Simulation summary

PBEsol+DMFT at 600 K with U = 6.6 eV and a fixed double counting run on FeZn3 [R-3m], u: 6.6, double counting: fixed, bands: pbesol, kelvin: 600 finished: relative resistivity variation (assumed scattering rate 1/τ → 0.1/τ) = 10 %, paramagnetic PF (DMFT, 600 K) = 13.4 μW/(cm K²), paramagnetic-state electron thermal conductivity at 600 K from dynamical mean-field theory = 9.6 W/m-K
r2SCAN+DMFT at 600 K with a fixed double counting run on B3FeMnMo2 [Cmcm], double counting: fixed, bands: r2scan, kelvin: 600 finished: relative resistivity variation (assumed scattering rate 1/τ → 0.1/τ) = 46 %
r2SCAN+DMFT at 600 K with J = 0.95 eV and a fixed double counting run on Heusler Fe2SiV, j: 0.95, double counting: fixed, bands: r2scan, kelvin: 600 finished: relative resistivity variation (assumed scattering rate 1/τ → 0.1/τ) = 43 %, paramagnetic-state electron thermal conductivity at 600 K from dynamical mean-field theory = 11.7 W/m-K
r2SCAN+DMFT at 600 K with a fixed double counting run on Fe4Si2TiV [P4/mmm], double counting: fixed, bands: r2scan, kelvin: 600 finished: relative resistivity variation (assumed scattering rate 1/τ → 0.1/τ) = 65 %
PBEsol+DMFT at 600 K run on DyMn2O8Sr3 [Amm2] finished: relative resistivity variation (assumed scattering rate 1/τ → 0.1/τ) = 2 %, paramagnetic-state electron thermal conductivity at 600 K from dynamical mean-field theory = 0.8 W/m-K, paramagnetic PF (DMFT, 600 K) = 0.0 μW/(cm K²)
r2SCAN+DMFT at 600 K run on Ag2Mn [Immm], double counting: following, bands: r2scan, kelvin: 600 finished: relative resistivity variation (assumed scattering rate 1/τ → 0.1/τ) = 31 %, paramagnetic PF (DMFT, 600 K) = 7.6 μW/(cm K²), paramagnetic-state electron thermal conductivity at 600 K from dynamical mean-field theory = 41.0 W/m-K
r2SCAN+DMFT at 600 K with U = 5 eV and a fixed double counting run on Fe2H13Mn5 [R3], u: 5.0, double counting: fixed, bands: r2scan, kelvin: 600 finished: relative resistivity variation (assumed scattering rate 1/τ → 0.1/τ) = 0.00 %, paramagnetic PF (DMFT, 600 K) = 13.1 μW/(cm K²), paramagnetic-state electron thermal conductivity at 600 K from dynamical mean-field theory = 1.3 W/m-K
PBEsol+DMFT at 600 K with a fixed double counting run on FeN2Ta [P6_3/mmc], double counting: fixed, bands: pbesol, kelvin: 600 finished: relative resistivity variation (assumed scattering rate 1/τ → 0.1/τ) = 19 %, paramagnetic PF (DMFT, 600 K) = 0.3 μW/(cm K²), paramagnetic-state electron thermal conductivity at 600 K from dynamical mean-field theory = 8.0 W/m-K
r2SCAN+DMFT at 600 K with a fixed double counting run on CoFe3Si4 [P2_1], double counting: fixed, bands: r2scan, kelvin: 600 finished: relative resistivity variation (assumed scattering rate 1/τ → 0.1/τ) = 51 %
r2SCAN+DMFT at 600 K run on Ba2CrKNbO9Re [P6_3/mmc] finished: relative resistivity variation (assumed scattering rate 1/τ → 0.1/τ) = 40 %, paramagnetic-state electron thermal conductivity at 600 K from dynamical mean-field theory = 0.8 W/m-K, paramagnetic PF (DMFT, 600 K) = 1.1 μW/(cm K²)
r2SCAN+DMFT at 600 K with a fixed double counting run on AsMn4Te2 [I4/mmm], double counting: fixed, bands: r2scan, kelvin: 600 finished: relative resistivity variation (assumed scattering rate 1/τ → 0.1/τ) = 1 %, paramagnetic PF (DMFT, 600 K) = 1.9 μW/(cm K²), paramagnetic-state electron thermal conductivity at 600 K from dynamical mean-field theory = 1.2 W/m-K
r2SCAN+DMFT at 600 K with a fixed double counting run on D019 Co3Pt, double counting: fixed, bands: r2scan, kelvin: 600 finished: relative resistivity variation (assumed scattering rate 1/τ → 0.1/τ) = 26 %, paramagnetic-state electron thermal conductivity at 600 K from dynamical mean-field theory = 32.5 W/m-K
r2SCAN+DMFT at 600 K with a fixed double counting run on Cu6LiMn [Fm-3m], double counting: fixed, bands: r2scan, kelvin: 600 finished: relative resistivity variation (assumed scattering rate 1/τ → 0.1/τ) = 23 %, paramagnetic PF (DMFT, 600 K) = 32.4 μW/(cm K²), paramagnetic-state electron thermal conductivity at 600 K from dynamical mean-field theory = 22.2 W/m-K
r2SCAN+DMFT at 600 K with a fixed double counting run on B6Co10Mn13 [Fm-3m], double counting: fixed, bands: r2scan, kelvin: 600 finished: relative resistivity variation (assumed scattering rate 1/τ → 0.1/τ) = 9 %, paramagnetic PF (DMFT, 600 K) = 0.3 μW/(cm K²), paramagnetic-state electron thermal conductivity at 600 K from dynamical mean-field theory = 12.9 W/m-K
r2SCAN+DMFT at 600 K with a fixed double counting run on FeGe2Mn [P2_1], double counting: fixed, bands: r2scan, kelvin: 600 finished: relative resistivity variation (assumed scattering rate 1/τ → 0.1/τ) = 1 %, paramagnetic-state electron thermal conductivity at 600 K from dynamical mean-field theory = 5.9 W/m-K
r2SCAN+DMFT at 600 K with a fixed double counting run on Mn2CoB [Pnma], double counting: fixed, bands: r2scan, kelvin: 600 finished: relative resistivity variation (assumed scattering rate 1/τ → 0.1/τ) = 18 %, paramagnetic PF (DMFT, 600 K) = 0.0 μW/(cm K²), paramagnetic-state electron thermal conductivity at 600 K from dynamical mean-field theory = 12.3 W/m-K
r2SCAN+DMFT at 600 K with a fixed double counting run on D019 Fe3Sn, double counting: fixed, bands: r2scan, kelvin: 600 finished: relative resistivity variation (assumed scattering rate 1/τ → 0.1/τ) = 5 %, paramagnetic-state electron thermal conductivity at 600 K from dynamical mean-field theory = 10.1 W/m-K
r2SCAN+DMFT at 600 K with a fixed double counting run on Fe8K5Te10 [I4/m], double counting: fixed, bands: r2scan, kelvin: 600 finished: relative resistivity variation (assumed scattering rate 1/τ → 0.1/τ) = 1 %, paramagnetic PF (DMFT, 600 K) = 2.3 μW/(cm K²), paramagnetic-state electron thermal conductivity at 600 K from dynamical mean-field theory = 1.8 W/m-K
r2SCAN+DMFT at 600 K with a fixed double counting run on CoPt2 [I4_1/amd] finished: relative resistivity variation (assumed scattering rate 1/τ → 0.1/τ) = 17 %, paramagnetic-state electron thermal conductivity at 600 K from dynamical mean-field theory = 34.2 W/m-K
r2SCAN+DMFT at 600 K with a fixed double counting run on Cr2Co2Rh2Ga7 [R-3m], double counting: fixed, bands: r2scan, kelvin: 600 finished: relative resistivity variation (assumed scattering rate 1/τ → 0.1/τ) = 15 %, paramagnetic PF (DMFT, 600 K) = 2.1 μW/(cm K²), paramagnetic-state electron thermal conductivity at 600 K from dynamical mean-field theory = 9.8 W/m-K